First-principles data

Crystal & Case & Functional & Remark & Result \\
\hline
step in which adsorbed Ir(CO)3 and adsorbed AlH3Cl react to give adsorbed IrH(CO)3 and adsorbed AlH2Cl on Al/Ir-terminated IrAl(110) & - & rev-vdW-DF2 & this method puts whole depositions too far uphill; a bond is so stretched that an adsorbate may be little more than its pieces & ΔrE for separately adsorbed species -0.02 eV \\
MoO2Cl2 + H → MoO2Cl + HCl reaction with all species adsorbed on Mo(321) & - & rev-vdW-DF2 & this method puts whole depositions too far uphill & ΔrE for separately adsorbed species 2.11 eV \\
reaction W(CH3NCH2)(N(CH3)2)* → W(N(CH3)2)* + CH3NCH2* on W(110) & - & rev-vdW-DF2 & this method puts whole depositions too far uphill & ΔrE for separately adsorbed species 0.65 eV \\
reaction Ni(CH2CHCH2)(Cp)* + H* → Ni(CH2CHCH2)* + CpH* on Ni/Si-terminated NiSi(010) (axes b < a < c) & - & optB88-vdW//rev-vdW-DF2 & this method puts whole depositions too far uphill & ΔrE for separately adsorbed species -2.15 eV \\
elementary step AlH3Cl* + * → AlH3* + Cl* on Cu(111) & - & r2SCAN+rVV10//rev-vdW-DF2 & this method puts whole depositions too far uphill & ΔrE for separately adsorbed species 0.35 eV \\
dissociation step *Ru(C2H5)(CO) → *Ru(CO) + *C2H5 on the (10-15) facet of Ru & - & RPBE//rev-vdW-DF2 & this method puts whole depositions too far uphill & ΔrE for separately adsorbed species -0.16 eV \\
bare Nb(110) & etch step HCl(g) → Cl (on 3 Nb) + H (on 3 Nb) (HCl breaking its H-Cl bond), 1.23 nm² cell & RPBE//r2SCAN+rVV10 & not checked against measurements & reaction energy from the separated reactants to the product -2.78 eV \\
elementary step PH2* + * → PH* + H* on Rh(211) & - & rev-vdW-DF2 & not checked against measurements & ΔrE for separately adsorbed species -1.40 eV \\
C2H4(a) → 2 CH2(a) over the Al/Sc-terminated Al3Sc(111) facet & - & r2SCAN+rVV10//rev-vdW-DF2 & not checked against measurements & ΔrE for separately adsorbed species -0.67 eV \\
reaction CN* → C* + N* on Ni-terminated δ-Ni2Si(100) (axes b < a < c) & - & r2SCAN+rVV10//rev-vdW-DF2 & not checked against measurements & ΔrE for separately adsorbed species 1.34 eV \\
amorphous HfO2 with 6.7 OH per nm² & reaction [C6H13S]* + HfCl4 → Cl* + [C6H13S]HfCl3 at a full inhibitor layer of hexanethiol (bound by HexSH + OH* → C6H13S* + H2O; 4.2 per nm²), less one molecule per cell,, 1.19 nm² cell & ωB97M-V//r2SCAN+rVV10 & not checked against measurements; one patch of a glass that a learned potential made; the separated products may be too high & E(separated products) − E(separated reactants) 0.33 eV \\
elementary step CH3F* + * → CH3* + F* on Ir(111) & - & r2SCAN+rVV10//rev-vdW-DF2 & not checked against measurements & ΔrE for separately adsorbed species -0.51 eV \\